Crystal, Space group, Method, Remark, Result, measured
CaCu4Al8, I4/mmm, r²SCAN, -, highest phonon frequency 381 cm-1; mean phonon frequency 221 cm-1; Debye temperature of the mean phonon frequency 424 K; widest phonon gap 0 cm-1; zero point energy 41.1 meV/atom; isochoric specific heat at 298 K 0.573 J/(g K), -
BiBr3, C2/m, r²SCAN+rVV10, -, highest phonon frequency 188 cm-1; highest longitudinal phonon frequency at gamma 186 cm-1; mean phonon frequency 89 cm-1; Debye temperature of the mean phonon frequency 172 K; widest phonon gap 0 cm-1; zero point energy 16.6 meV/atom, -
FeNiO3, R3, r²SCAN+U, -, highest phonon frequency 637 cm-1; highest longitudinal phonon frequency at gamma 621 cm-1; mean phonon frequency 366 cm-1; Debye temperature of the mean phonon frequency 702 K; widest phonon gap 14 cm-1; zero point energy 68.0 meV/atom, -
inverse Heusler Fe2NiSi, -, r²SCAN, -, highest phonon frequency 348 cm-1; mean phonon frequency 242 cm-1; Debye temperature of the mean phonon frequency 464 K; widest phonon gap 0 cm-1; zero point energy 44.9 meV/atom; isochoric specific heat at 298 K 0.446 J/(g K), -
F4O2Zn2, C2/m, r²SCAN+rVV10, -, highest phonon frequency 1611 cm-1; mean phonon frequency 280 cm-1; Debye temperature of the mean phonon frequency 538 K; widest phonon gap 1155 cm-1; zero point energy 52.1 meV/atom; isochoric specific heat at 298 K 0.711 J/(g K), -
rock-salt INa, -, r²SCAN+rVV10, -, highest phonon frequency 179 cm-1; highest longitudinal phonon frequency at gamma 179 cm-1; mean phonon frequency 96 cm-1; Debye temperature of the mean phonon frequency 184 K; widest phonon gap 38 cm-1; zero point energy 17.9 meV/atom, "zone-centre LO phonon 170 cm⁻¹ (at 77 or 295 K), Debye temperature 164 K (cubic, single crystal)"
AuBr3Rb, C2/m, r²SCAN+rVV10, -, highest phonon frequency 243 cm-1; highest longitudinal phonon frequency at gamma 243 cm-1; mean phonon frequency 89 cm-1; Debye temperature of the mean phonon frequency 171 K; widest phonon gap 33 cm-1; zero point energy 16.6 meV/atom, -
C2HK5N4, P4/ncc, r²SCAN+rVV10, -, highest phonon frequency 2077 cm-1; highest longitudinal phonon frequency at gamma 2077 cm-1; mean phonon frequency 413 cm-1; Debye temperature of the mean phonon frequency 792 K; widest phonon gap 723 cm-1; zero point energy 76.8 meV/atom, -
ordered Mg0.5Zn0.5Se0.5S0.5, P3m1, r²SCAN, -, highest phonon frequency 389 cm-1; highest longitudinal phonon frequency at gamma 389 cm-1; mean phonon frequency 200 cm-1; Debye temperature of the mean phonon frequency 384 K; widest phonon gap 19 cm-1; zero point energy 37.2 meV/atom, -
CaS3Sr2, Immm, r²SCAN+rVV10, -, highest phonon frequency 317 cm-1; highest longitudinal phonon frequency at gamma 317 cm-1; mean phonon frequency 175 cm-1; Debye temperature of the mean phonon frequency 336 K; widest phonon gap 0 cm-1; zero point energy 32.6 meV/atom, -
Pr3Si2O8Cl, C2/c, r²SCAN, -, highest phonon frequency 1035 cm-1; highest longitudinal phonon frequency at gamma 1035 cm-1; mean phonon frequency 395 cm-1; Debye temperature of the mean phonon frequency 757 K; widest phonon gap 242 cm-1; zero point energy 73.4 meV/atom, -
Mo2Te3Se, P-6m2, r²SCAN+rVV10, -, highest phonon frequency 334 cm-1; mean phonon frequency 169 cm-1; Debye temperature of the mean phonon frequency 323 K; widest phonon gap 0 cm-1; zero point energy 31.4 meV/atom; isochoric specific heat at 298 K 0.215 J/(g K), -
SrNi2(AsO4)2, R-3, r²SCAN+U, -, highest phonon frequency 924 cm-1; highest longitudinal phonon frequency at gamma 919 cm-1; mean phonon frequency 378 cm-1; Debye temperature of the mean phonon frequency 724 K; widest phonon gap 245 cm-1; zero point energy 70.2 meV/atom, -
brownmillerite-type Al2Ca2O5, -, r²SCAN, -, highest phonon frequency 901 cm-1; highest longitudinal phonon frequency at gamma 901 cm-1; mean phonon frequency 404 cm-1; Debye temperature of the mean phonon frequency 774 K; widest phonon gap 0 cm-1; zero point energy 75.0 meV/atom, -
α-MgNa2Pb, -, r²SCAN, "may be too low, without LO-TO splitting", highest phonon frequency 244 cm-1, -
O6PbV2, C2/m, r²SCAN+rVV10, -, highest phonon frequency 1020 cm-1; highest longitudinal phonon frequency at gamma 1020 cm-1; mean phonon frequency 376 cm-1; Debye temperature of the mean phonon frequency 722 K; widest phonon gap 41 cm-1; zero point energy 70.0 meV/atom, -